Calculated properties

| Formula | Symmetry | Case | Method | Remark | Density of states within about 0.2 eV of the Fermi energy [states/eV per atom] |
|---|---|---|---|---|---|
| Ti₂CGe MAX phase | No. 194 | [0001] axis strained uniaxially by +3% | DFT (PBEsol) | doubtful | 0.388 |